DFT results

At the r²SCAN+U level, Al4VO7 (Cmcm, no. 63) shows a density-of-states mass of conduction electrons of 0.47 m0, an effective density of states in the conduction band at 300 K of 8.1e+18 cm^-3, an E(next same-spin CB) − E(lowest CB) of 1.17 eV, an effective mass of holes of 10 m0, a mdh* of 15 m0 and a Nv at 300 K of 1.5e+21 cm^-3. At the r²SCAN shifted to the HSE06 gap level, Pu2N2F (C2/m, no. 12) shows a calculated absorption onset energy minus bandgap of 0.01 eV, an absorption threshold for vertical transitions at α = 10 μm⁻¹ of 0.50 eV, a direct absorption coefficient at 589 nm of 21 per μm and a maximum theoretical PV efficiency for a 0.5-micrometer-thick absorber (direct absorption only) of 12.8 %. At the DFT (r2SCAN) level, Sr2NiIr3Sn4 (P-4m2) shows a density of states at the Fermi level of 0.68 per eV per atom. At the r²SCAN shifted to the HSE06 gap level, ScFe2Si2 (Pbcm, no. 57) shows a n(0) of 6.26, an optical dielectric constant of 39.2, a real refractive index (589 nm) of 3.81, a static electronic birefringence of 0.704, a Δn(589 nm) of 0.388 and an absorption threshold for vertical transitions at α = 1 μm⁻¹ of 0.39 eV.